First-principles data

Task: estimate the RPBE result for CdMg2Cu3As4 in P-42m, No. 111 (remark: without LO-TO splitting).
Answer: highest Γ-point phonon frequency 267 1/cm

Task: estimate the PET-OMAD-S (machine-learned potential) result for Ti2Nb3Si3 in P63/mcm, No. 193 (remark: without LO-TO splitting).
Answer: highest Γ-point phonon frequency 418 1/cm

Q: What does GFN1-xTB (tight binding) give for GeSi5 in I-4m2 (remark: without LO-TO splitting)?
A: The highest Γ-point phonon frequency is 440 1/cm.

Q: What does MACE-MPA-0 (machine-learned potential) give for HZO in P-4m2, No. 115 (remark: without LO-TO splitting)?
A: The highest Γ-point phonon frequency is 630 1/cm.

Task: estimate the PBE result for SiSeH2 in P4/mmm (remark: without LO-TO splitting).
Answer: highest Γ-point phonon frequency 1356 1/cm

Q: What does PBEsol give for K3ClI2 in P-3m1, No. 164 (+1.2% biaxial strain in the (11-20) plane) (remark: without LO-TO splitting)?
A: The highest Γ-point phonon frequency is 149 1/cm.

Task: estimate the PBE result for Zr2HfO6 in P-3m1 (at 5 GPa) (remark: without LO-TO splitting).
Answer: highest Γ-point phonon frequency 610 1/cm

Q: What does MEAM (force field) give for CoFe8Mn3 in R32, No. 155 (remark: without LO-TO splitting)?
A: The highest Γ-point phonon frequency is 269 1/cm.

Task: estimate the PET-OMat-S (machine-learned potential) result for NiCoAlNb in Pmmm, No. 47 (on the lattice of NbRuCoNi) (remark: without LO-TO splitting).
Answer: highest Γ-point phonon frequency 411 1/cm

Task: estimate the PBE result for barium hydride chloride in P63/mmc, No. 194 (on the lattice of SrHCl) (remark: without LO-TO splitting).
Answer: highest Γ-point phonon frequency 1165 1/cm

Q: What does SevenNet-l3i5 (machine-learned potential) give for Na2MnN2 in P-3m1 (remark: without LO-TO splitting)?
A: The highest Γ-point phonon frequency is 552 1/cm.

Q: What does SevenNet-0 (machine-learned potential) give for ZrErC2 in R-3m, No. 166 (remark: without LO-TO splitting)?
A: The highest Γ-point phonon frequency is 637 1/cm.

Q: What does MACE-MPA-0 (machine-learned potential) give for PbGe2S3 in Immm, No. 71 (remark: without LO-TO splitting)?
A: The highest Γ-point phonon frequency is 209 1/cm.

Task: estimate the PBEsol result for HgZnSe2 in P3m1 (remark: without LO-TO splitting).
Answer: highest Γ-point phonon frequency 208 1/cm

Q: What does PET-OMat-S (machine-learned potential) give for theta-tantalum nitride (remark: without LO-TO splitting)?
A: The highest Γ-point phonon frequency is 529 1/cm.

Q: What does PET-OMat-S (machine-learned potential) give for AuSrAs in P63/mmc, No. 194 (+3% biaxial strain in the (10-10) plane) (remark: without LO-TO splitting)?
A: The highest Γ-point phonon frequency is 146 1/cm.